## Al2PAs (P-4m2), on the lattice of Ga2PAs
GFN1-xTB (tight binding) results
lowest zone-center optical phonon frequency (negative if imaginary): 69.35 cm⁻¹

## HfSc3N4 (Pm-3m)
DFT-PBEsol results
lowest zone-center optical phonon frequency (negative if imaginary): 200.3 cm⁻¹

## ordered GeS0.5Se0.5, 2D sheet, +2% uniaxial strain in its plane, at right angles to a shortest lattice vector
DFT-PBEsol results
lowest zone-center optical phonon frequency (negative if imaginary): 79.14 cm⁻¹

## copper dialuminide (I4/mmm)
DFT-PBEsol results
lowest zone-center optical phonon frequency (negative if imaginary): 168.4 cm⁻¹

## MoSSe (P-6m2), -2% biaxial strain in the (0001) plane
MACE-MPA-0+D3(BJ) (machine-learned potential) results
lowest zone-center optical phonon frequency (negative if imaginary): 18.70 cm⁻¹

## AuZnGa (F-43m)
DFT-PBEsol results
lowest zone-center optical phonon frequency (negative if imaginary): 143.3 cm⁻¹

## Bi2Te2S, 2D sheet, +1.2% uniaxial strain along a shortest lattice vector
DFT-PBE results
lowest zone-center optical phonon frequency (negative if imaginary): 32.65 cm⁻¹

## ordered In0.5Al0.5As0.5Sb0.5 (R3m), -0.5% uniaxial strain along [0001]
PET-OMAD-S (machine-learned potential) results
lowest zone-center optical phonon frequency (negative if imaginary): 42.87 cm⁻¹

## gray antimony (Sb), +1.2% biaxial strain in the (0001) plane
PBE+D3 results
lowest zone-center optical phonon frequency (negative if imaginary): 94.47 cm⁻¹

## zinc-blende GaP (F-43m), +1% uniaxial strain along [110]
DFT (LDA) results
lowest zone-center optical phonon frequency (negative if imaginary): 364.2 cm⁻¹

## Zn2SeTe (R3m), +2% uniaxial strain along [0001]
Stillinger-Weber (force field) results
lowest zone-center optical phonon frequency (negative if imaginary): 75.81 cm⁻¹

## WPCl, 2D sheet
PET-OMAD-S (machine-learned potential) results
lowest zone-center optical phonon frequency (negative if imaginary): 203.1 cm⁻¹